First-principles data

- Mo$_3$Si [No. 223], Mo-site Hf: DFT (r2SCAN) Bader charge on Hf 1.23 e, local magnetic moment on Hf 0 μ_B, defect relaxation volume 4.6 Å3, closest Hf-Mo contact 2.49 angstrom, closest Hf-Si contact 2.75 angstrom
- α-cristobalite SiO2(101) with 4.9 single silanols per nm², reaction O-AlCl2* + H2 → O-AlHCl* + HCl (co-reactant's ligand exchange; following O-H* + AlCl3 → O-AlCl2* + HCl; the grafted Al is bonded to one O and one OH of the surface), 1.63 nm² cell: r2SCAN+rVV10 (remark: this method missed its lab check on barriers) forward barrier from the adsorbed state 1.82 eV, ΔE$_{TS}$ (vs. separated reactants) 1.73 eV, E$_a$,rev (from adsorbed products) 0.44 eV
- first transition state in the aqueous oxidation of the Si-H bond of SiF3-H by peracetic acid with HF, 3 further explicit waters, etchant at 1 mol/L, its parts already together, multistep oxidation; at this point: Si-O forms and 3 H transfers: B3LYP-D4/C-PCM d(Si–H) for the bond to the leaving group 1.458 angstrom, magnitude of the imaginary wavenumber 135 cm-1, bond-forming Si–O distance 2.051 angstrom, angle between the forming bond and the leaving-group bond 85 °
- (111) face of germanium with one hydrogen atom chemisorbed on each outermost atom, band of the skeletal bend at Hf bonded to Ge and three N (mixed with the skeletal bend at N bonded to two C and Hf; torsion of CH3 bonded to N; one mode per cell) at the reacting site after the step Ge-H* + Hf(NMe2)4 → Ge-Hf(NMe2)3* + HNMe2, 1.2 nm² cell: r2SCAN+rVV10 (remark: not checked against measurements; the product may have lower forms) IR intensity per cell from the dynamic dipole normal to the surface 11 km/mol
- AsGa, Si-Si pair (Si$_\text{As}$–Si$_\text{As}$), charge -1, spin 1/2, about C2v symmetry, nucleus: As with 4 Ga at 2.45 to 2.46 Å, 4.01 Å from the atom with the most spin, mean of 2 alike: PBEsol on HSE06 geometries (remark: probably depends on the cell's size; rough, as it's sensitive to the k-mesh; the isotropic part lacks core polarization; in a test radical the isotropic part was over 25% off the all-electron value) ⁷⁵As isotropic hyperfine coupling constant a$_{iso}$ -3.99 MHz, ⁷⁵As anisotropic HFCC (A∥ − A$_{iso}$)/2 5.95 MHz
- hydroxylated α-Al$_2$O$_3$(0001) slab bearing 15.3 bridging OH per square nanometer of surface, band of the torsion of CH3 bonded to Si (mixed with the skeletal bend at OH bonded to two Al; 3 modes per cell) at the reacting site before the step O-SiMe3* + ZnEt2 → O-ZnEt* + SiMe3Et (earlier: SiMe3(NMe2) binds at O-H and loses NMe2 as HNMe2), 1.4 nm² cell: r2SCAN+rVV10 (remark: such values missed their lab check in r2SCAN+rVV10; less sure, as it couples to atoms that were held) lowest harmonic frequency in the band 320 cm-1, harmonic vibrational frequency of the band's highest mode 341 cm-1, harmonic wavenumber ν̃ probed by a surface-normal electric field 331 cm-1, harmonic frequency for in-plane polarization 338 cm-1
- gaseous SnH3Cl: ωB97X-D3(BJ) dipole moment 2.55 D
- AuAl2 [Fm-3m], He trapped at a vacancy of Al, He next to 7 Al and 6 Au, including the vacancy's formation, He taken from He gas, removed Al referred to the pure element: RPBE on rescaled r2SCAN geometries (remark: not checked against measurements; a site further from the vacancy may bind it more) energy of solution ΔE$_{sol}$ (ZPE not included) 2.60 eV, solution energy E$_{sol}$ with r²SCAN ZPE 2.68 eV
- clean AlN(10$\bar{1}$0) slab, surface N atom (bonded to 2 Al, and to Ti of the adsorbate; 0.3 Å above the adsorbate-free surface's top heavy atom) beside the adsorbed product of the step TiCl4 → TiCl3* + Cl*, coverage 1.08 per nm²: r2SCAN ΔSCF on r2SCAN+rVV10 geometries (remark: its lab check passed, but had no case like this; the product may have lower forms) N 1s binding energy (referenced to the vacuum level of the adsorbate-free surface, calibrated to one measured line) 401.43 eV, N 1s CLS relative to the substrate component 0.32 eV, initial-state contribution to the substrate-referenced nitrogen 1s binding-energy shift 0.73 eV, N 1s core-level shift from the substrate line (final-state part only) -0.41 eV
- amorphous 2:3:1 indium-gallium-zinc oxide, metal with a share of the trapped electrons at an O vacancy holding one H (charge -1; with two electrons trapped on metals): HSE06 on r2SCAN geometries (remark: such values missed their lab check, which had only other elements; a learned potential made the glass; some sites may ionize in a larger cell; some sites aren't minima in HSE06; some sites include a lasting rearrangement of the glass; most sites are probably less stable than at charge +1) absolute value of C_Q(¹¹⁵In), averaged over the 3 sites with 5-fold oxygen coordination 237 MHz
- 4H-CSi [No. 186], Be-N pair (Be$_\text{Si}$–N$_\text{C}$), 4H polytype, charge 0, spin 1/2, on the hexagonal site of C and the hexagonal site of Si, about Cs symmetry, nucleus: N with 3 Si at 1.85 Å and 1 Be at 1.89 Å, part of the defect, 3.25 Å from the atom with the most spin: PBEsol on HSE06 geometries a$_{iso}$(¹⁴N) -0.07 MHz, ¹⁴N anisotropic hyperfine constant b (A∥ = a + 2b) 0.53 MHz, C$_Q$(¹⁴N) -1.11 MHz, integrated spin magnetization in the atom's Voronoi volume 0.009 electrons
- ZnO [P63mc], wurtzite structure, in uniaxial strain normal to (0001), lateral lattice held: DFT (r2SCAN) lowest vibrational frequency of a small supercell strained 12% in tension (rigid translations removed, imaginary shown as negative) 2.21 THz
- Ir [No. 225], brittle cleavage along a (111) sheet of Pb solutes occupying Ir lattice sites, 3.91 Pb per nm² or 1 per 4 primitive cells of the plane, neutral cell, cut between atomic planes 2.22 Å apart: RPBE on rescaled r2SCAN geometries (remark: not checked against measurements) change in rigid work of separation per Pb atom relative to the pure crystal -1.69 eV, maximum traction under rigid separation (estimated at the r2SCAN peak-traction opening) 27.9 GPa, relative shift of the maximum traction from the pure-crystal value, estimated at the opening of maximum traction in r2SCAN -25.2 %
- Si, Au-B pair (Au$_\text{Si}$–B$_\text{Si}$), net spin 1 μB at charge +1 and 2 μB at charge 0: HISS (remark: the spin is unsure; such values missed their lab check) Franck–Condon relaxation energy in charge state +1 after a vertical transition from charge state 0 0.11 eV, Huang–Rhys factor in charge state +1, starting from the geometry of charge state 0 5.1, effective vibrational energy ħΩ of the charge +1 state along the +1/0 configuration coordinate 21 meV, Franck–Condon relaxation energy in charge state 0 after a vertical transition from charge state +1 0.11 eV, Huang–Rhys factor in charge state 0, starting from the geometry of charge state +1 5.1, effective vibrational energy ħΩ of the charge 0 state along the +1/0 configuration coordinate 21 meV
- F on O's site in amorphous InGaZnO4, at an O site originally bonded to Ga at 1.90 Å, Zn at 2.13 Å, In at 2.18 Å, In at 2.25 Å: hybrid DFT (HSE06) (remark: a learned potential made the glass; not checked against measurements; one site in one model) Fermi level, counted upwards from the conduction band minimum, at which the ion takes two electrons and parts into a neutral O vacancy and a distant ion (charge +1) 0.64 eV
- amorphous organosilica (SiCOH) with a quarter of its siloxane linkages replaced by Si-CH$_2$-Si (represented by Si$_{32}$C$_{16}$O$_{48}$H$_{32}$), reaction Si-C + HBr → Si-Br + H-C of one molecule with one Si-C bond, at one 1.84 Å bond picked as typical, with the attacked Si bonded to 3 O and 1 C, and the leaving C to 2 H and 2 Si at angles of 110°, 110° and 110° to the bond: PBE0-D3(BJ) on r2SCAN+rVV10 geometries (remark: not checked against measurements; the glass is a bond-switching model) pre-reaction complex (PRC) formation energy from the free gas molecule and the empty glass host -0.55 eV
- Ge–Ge bond scission in GeH(OH)$_2$-GeH$_3$ (Ge cluster model) by aqueous OH⁻ in the presence of N(CH$_3$)$_4$⁺, 3 further explicit waters, etchant at 1 mol/L, its parts already together, associative path: ωB97M-V/SMD//B3LYP-D4 (remark: this method missed its lab check) ΔE$_{elec}$ of the reactant complex vs. separated reactants -59.6 kJ mol⁻¹, relative electronic energy of TS1 (Ge–O formation and 2 H transfers, separated reactants taken as zero) -29.0 kJ mol⁻¹, electronic energy of the first intermediate (adduct) relative to the separated reactants -57.7 kJ mol⁻¹, TS2 electronic energy referenced to the free reactants (Ge-Ge bond-breaking step) -15.4 kJ mol⁻¹, electronic energy of the second intermediate (bond cleaved, new group on the central atom) relative to the separated reactants -27.6 kJ mol⁻¹, electronic energy of the third saddle point (H transfer) relative to the separated-reactant limit 11.1 kJ mol⁻¹
- gaseous BPhCl2, name: dichloro(phenyl)borane: binary-encounter-Bethe (BEB) theory on Hartree-Fock orbitals with an ωB97M-V threshold (remark: not checked against measurements) electron-impact total ionization cross section (TICS) at 10 eV 0.131 Å², electron-impact total ionization cross section (TICS) at 12 eV 0.786 Å², electron-impact total ionization cross section (TICS) at 15 eV 2.59 Å², electron-impact total ionization cross section (TICS) at 20 eV 6.77 Å², electron-impact total ionization cross section (TICS) at 30 eV 13.0 Å², electron-impact total ionization cross section (TICS) at 50 eV 18.4 Å²
- reaction Rh(Me-amd)(CO)2* → Rh(Me-amd)(CO)* + CO* on Rh(111) precovered with 6.4 CH3 per nm², 1.57 nm² cell, Me-amd: N,N'-dimethylacetamidinate: harmonic transition-state theory on RPBE//rev-vdW-DF2 (remark: the saddle has no imaginary mode on a rigid slab; may be too fast, as any rise to the separated fragments isn't counted) base-10 logarithm of the forward reaction rate constant in s⁻¹ at 200 °C 11.5, base-10 logarithm of the forward reaction rate constant in s⁻¹ at 300 °C 11.8, base-10 logarithm of the forward reaction rate constant in s⁻¹ at 400 °C 12.0
- gaseous PCl3, name: phosphorus trichloride: binary-encounter-Bethe (BEB) theory on Hartree-Fock orbitals with an ωB97M-V threshold (remark: this method missed its lab check) maximum total ionisation cross section by electron impact 12.0 Å²
- GaP, Ga-site Ir, net spin 3 μB at charge -1 and 2 μB at charge -2: HISS (remark: the spin is unsure) ΔQ (-1/-2) 2.64 amu^½ Å, largest atom displacement on changing charge state, -1/-2 0.14 angstrom
- RhSi [Pnma], Ag migration by the vacancy mechanism, on Si's site, paired with a vacancy of Si, axes b < a < c: DFT (r2SCAN) (remark: this method missed its lab check) extrinsic diffusion activation energy (fixed vacancy concentration) 0.37 eV
- anatase TiO$_2$:H (I41/amd) with H_O on 1.56% of O sites, 9.1×10²⁰ cm⁻³, periodic array of neutral dopants, at the undoped r2SCAN lattice: DFT (r2SCAN) (remark: not checked against measurements) average relative change in lattice parameter for an unconstrained cell -0.011 %, fractional change in the c lattice constant if the supercell were relaxed -0.290 %, relative change in lattice parameter perpendicular to c at zero stress 0.128 %, linear lattice strain per unit dopant concentration -0.12 Å3, calculated bandgap shift caused solely by the dopants' lattice strain -0.016 eV
- O-terminated TiN(111) (1 ML of O on the sites of the next N layer, with H on one third of the O atoms), surface O atom (bonded to 3 Ti; accepting an H bond from N; 0.1 Å below the adsorbate-free surface's top heavy atom) beside reacted HfCp(NMe2)3 (turned into C11H24HfN3 (with H from the slab, with no bond to the surface)), coverage 0.62 per nm²: r2SCAN ΔSCF on r2SCAN+rVV10 geometries (remark: its lab check passed, but had no case like this; an idealized termination; other products may be lower; the hole is probably overscreened in this small cell) BE(O 1s) relative to the Fermi edge with single-line experimental calibration 530.16 eV